## ReGa5 in Cmce
r2SCAN results
calculated band gap with spin-orbit coupling: 0.00 eV

## cubic Fe3Sn in Pm-3m
r2SCAN results
sizes of spin moments (with spin-orbit coupling, Fe): 2.80 μB
net spin moment (with spin-orbit coupling): 7.91 μB per formula unit

## cubic PbS in Pm-3m
r2SCAN results
bulk modulus: 62 GPa
expt.: PbS (galena, Fm-3m): bulk modulus 59.3 GPa

## tetragonal AgCaF6Rh in P42nm
r2SCAN results
nearest neighbours (Rh–F): 1.99 Å
nearest neighbours (Ca–F): 2.26 Å
nearest neighbours (Ag–F): 2.34 Å

## SrLaAgTe3 in C2/m
r2SCAN+rVV10 results
hole mass (along b): 0.22 m_e
hole mass (along c): 0.83 m_e
hole mass (normal to the bc plane): 8.5 m_e

## hexagonal GeSc6Sn2 in P-62m
r2SCAN results
electrons per atom (filled shells, Sc 3d): 1.9
band centre from the Fermi level (filled shells, Sc 3d): -1.57 eV
electrons per atom (filled shells, Sn 5s): 1.4
band centre from the Fermi level (filled shells, Sn 5s): -7.81 eV
electrons per atom (filled shells, Sn 5p): 3.5
band centre from the Fermi level (filled shells, Sn 5p): -2.41 eV

## palmierite-type O8P2Sr3
r2SCAN results
field gradient Vzz (P): -0.87 ×10²¹ V/m²
field gradient's asymmetry (P): 0.00

## L12 AgPd3
r2SCAN results
mean Bader charge (Pd): -0.05 e
mean Bader charge (Ag): 0.16 e